formula  space group  case  method  remark  result
Te2Se  P63mc  +3% uniaxial strain along [1-100], other dimensions held  rVV10  -  lowest optical phonon frequency at Γ (imaginary shown as negative) 20.10 cm⁻¹
Hf2Mn3Fe  R-3m  -  HSE06  doubtful  lowest optical phonon frequency at Γ (imaginary shown as negative) 98.75 cm⁻¹
W2Nb  Cmcm  -1.2% biaxial strain in the (100) plane  r²SCAN  -  lowest optical phonon frequency at Γ (imaginary shown as negative) 123.3 cm⁻¹
YFe2Ga2C  P4/mmm  -1.5% biaxial strain in the (001) plane  SOGGA  -  lowest optical phonon frequency at Γ (imaginary shown as negative) 131.5 cm⁻¹
B20 MnSi  P213  +0.75% biaxial strain in the (001) plane  PET-OMat-S (machine-learned potential)  -  lowest optical phonon frequency at Γ (imaginary shown as negative) 194.1 cm⁻¹
PbSi3Ge4  R3m  -2.25% biaxial strain in the (0001) plane, other dimensions held  r²SCAN  -  lowest optical phonon frequency at Γ (imaginary shown as negative) 31.63 cm⁻¹
In2Al3As3P2  Imm2  -  r²SCAN  -  lowest optical phonon frequency at Γ (imaginary shown as negative) 56.37 cm⁻¹; average high-frequency dielectric constant 8.899; long-wavelength index of refraction (isotropic average) 2.983
MgHgTe2  P3m1  -  LDA+SOC  -  lowest optical phonon frequency at Γ (imaginary shown as negative) 19.95 cm⁻¹
ScZn2GaAl  Imm2  on the lattice of LaZn2GaAl  PBEsol  -  lowest optical phonon frequency at Γ (imaginary shown as negative) 46.20 cm⁻¹
CaMgScWO6  Cm  -  r²SCAN  -  lowest optical phonon frequency at Γ (imaginary shown as negative) 126.3 cm⁻¹
PtNi3Se6  R3  -  r²SCAN  -  lowest optical phonon frequency at Γ (imaginary shown as negative) 105.1 cm⁻¹
RhPt3Zn4  P4/mmm  -  r²SCAN  -  lowest optical phonon frequency at Γ (imaginary shown as negative) 71.37 cm⁻¹
Al6Si5  R-3c  -0.8% biaxial strain in the (0001) plane  HSE06  -  lowest optical phonon frequency at Γ (imaginary shown as negative) 75.13 cm⁻¹
HgPb3Se3Te  R3m  -  GFN1-xTB (tight binding)  -  lowest optical phonon frequency at Γ (imaginary shown as negative) 44.87 cm⁻¹
YRuSi  P-6m2  -  PET-OMAD-S (machine-learned potential)  -  lowest optical phonon frequency at Γ (imaginary shown as negative) 117.1 cm⁻¹
Ta2V2CN3  P3m1  -  MACE-MPA-0 (machine-learned potential)  -  lowest optical phonon frequency at Γ (imaginary shown as negative) 77.13 cm⁻¹